{"formula": "Ti3MoGe8", "sg": "Pm", "xc": "PET-OMAD-S (machine-learned potential)", "alloy formation enthalpy from the Pnma parent compounds TiGe2 and MoGe2 [meV per atom]": 35.27}